HSE06 predicts that HfAgGa (P$\bar{6}$m2) has an average volume per atom of 18.1 A^3/atom.
r2SCAN+D3(BJ)-ATM gives TlGaF$_6$ (R$\bar{3}$) an average volume per atom of 13.1 A^3/atom.
MACE-MPA-0 (machine-learned potential) predicts that YPtAs (P$\bar{6}$m2) has an average volume per atom of 20.6 A^3/atom.
HISS predicts that In$_5$NP$_4$ (R3m) (-1.5% strain applied along the [0001] axis) has an average volume per atom of 22.9 A^3/atom.
r2SCAN+D3(BJ) gives ZrVS$_4$ (P2/m) an average volume per atom of 20.0 A^3/atom.
MS-B86bl gives SrMgZnAl (F$\bar{4}$3m) (at 1.5 GPa) an average volume per atom of 23.2 A^3/atom.
BEEF-vdW gives CaAgCuSi$_2$ (F222) an average volume per atom of 18.2 A^3/atom.
PET-OMat-S (machine-learned potential) predicts that Ba$_2$MgSeO$_6$ (Fm$\bar{3}$m) has an average volume per atom of 13.2 A^3/atom.
PET-OMAD-S (machine-learned potential) gives Al$_5$P$_4$As (Imm2) an average volume per atom of 20.9 A^3/atom.
SCAN+rVV10 gives AuCuSb$_2$Se$_4$ (I$\bar{4}$) an average volume per atom of 27.9 A^3/atom.
r2SCAN+rVV10 predicts that Co9Ni2Ir (P-62m) has an average volume per atom of 10.9 A^3/atom.
HSE06 predicts that In$_7$N$_3$Sb$_4$ (R3) (at 4 GPa) has an average volume per atom of 23.2 A^3/atom.
PBEsol predicts that BaCaSn (P-1) has an average volume per atom of 37.2 A^3/atom.
HSE06 predicts that WAlN$_2$ (P3m1) has an average volume per atom of 11.0 A^3/atom.
PET-OMat-S (machine-learned potential) predicts that Y$_2$RuFeZn (Imm2) has an average volume per atom of 19.3 A^3/atom.
PBEsol+U predicts that NbFeSb (F-43m) has an average volume per atom of 16.7 A^3/atom.